GGA-PBEsol run on TiNi2Zr in Fm-3m, on the lattice of TiNi2Al finished: DOS within ~0.2 eV of E_F = 1.143 states/eV per atom, average v_F = 3.576 10⁵ m/s, highest spin magnetic moment among all atomic sites = 0.000 μ_B
GGA-PBEsol run on intermetallic AuCuIn2 in P-3m1 finished: DOS within ~0.2 eV of E_F = 0.431 states/eV per atom, average v_F = 9.931 10⁵ m/s, VRH shear modulus G = 18.27 GPa, E_Hill = 51.26 GPa, c11 = 97.27 GPa, c12 = 83.16 GPa